DFT results

| Formula | Space group | Method | Remark | Enthalpy of formation [eV/atom] |
|---|---|---|---|---|
| HfWTi2Si4 | Pmm2 | MS2 | doubtful: it includes the strain energy of another functional's geometry | -0.3 |